## Ti₂Pd₂GaBi (I4̄2d, No. 122)
optB86b-vdW results
electron effective mass: 0.84 mₑ

## GaS₂ (P1̄, No. 2), 2D sheet, thickness 1 layer
rSCAN results
remark: doubtful: it includes the strain energy of another functional's geometry
enthalpy of formation: -0.6 eV per atom